DFT results

Within LAK on r²SCAN geometries, an O atom (bonded to 2 Ga and 1 Zn; 2.58 Å from the defect) at an O vacancy holding one H (charge -1; as H on metal; the missing O was bonded to 2 Ga and 1 Zn; nearest metals Ga at 1.6 Å, Zn at 1.7 Å, Ga at 2.1 Å, Ga at 3.1 Å and Zn at 3.5 Å) in amorphous InGaZnO4 generated with a cooling rate of 3 K/ps (remark: such values missed their lab check; a learned potential made the glass; it may ionize in a larger cell; metals trap two of the electrons, and in HSE06 such forms are almost never as stable as charge +1) is found to have a ¹⁷O quadrupole coupling constant (C_Q) of 4.49 MHz.